Simulation summary

Cu in Fm-3m, cubic, under uniaxial strain perpendicular to (100), in-plane lattice parameters fixed | DFT-r2SCAN (remark: not checked against measurements; in r2SCAN an instability sets in before the peak) | ideal strength under uniaxial strain (first maximum of the true stress): 26.9 GPa | critical engineering strain ε$_c$ at peak tensile stress: 33 % | ideal strength divided by the uniaxial-strain modulus: 0.133
Al2O3 in R-3c, corundum-type structure, in uniaxial strain normal to (10-10), lateral lattice held | DFT-r2SCAN (remark: not checked against measurements) | ideal strength under uniaxial strain (first maximum of the true stress): 38.5 GPa | critical engineering strain ε$_c$ at peak tensile stress: 13.4 % | ideal strength divided by the uniaxial-strain modulus: 0.077